Simulation summary

PBE gives Ga5AlSb6 [P3m1] (under an applied pressure of 3 GPa) a volume of 28.3 Å³ per atom.
rev-vdW-DF2 gives NbReSTe3 [P3m1] a volume of 23.8 Å³ per atom.
MACE-MPA-0 (machine-learned potential) predicts that Sr3ZrSn2O9 [Cmmm] has a volume of 14.2 Å³ per atom.
vdW-DF-cx predicts that GeSe2 [Ibam] has a volume of 29.1 Å³ per atom.
PBE predicts that NdPrNi12As7 [P-6] has a volume of 14.2 Å³ per atom.
rigid-ion Morse (force field) gives ordered Zr0.5Ti0.5O2 [Pmn2_1] a volume of 19.3 Å³ per atom.
MACE-MPA-0 (machine-learned potential) gives ordered Hf0.5Ti0.5S2 [P-4m2] a volume of 19.2 Å³ per atom.
MACE-MPA-0+D3(BJ) (machine-learned potential) predicts that BiSbSeTe2 [Cm] has a volume of 31.0 Å³ per atom.
PBE gives ordered Ga2.5Al0.5N2P [Cm] (+2% equibiaxial strain in (001)) a volume of 14.6 Å³ per atom.
AM05 predicts that η-Cu2In has a volume of 14.7 Å³ per atom.
PBE predicts that BAl7N8 [Pm] has a volume of 10.0 Å³ per atom.
PBEsol gives Cd3SiO5 (cadmium oxyorthosilicate) [P4/nmm] (-0.5% equibiaxial strain in (001)) a volume of 12.9 Å³ per atom.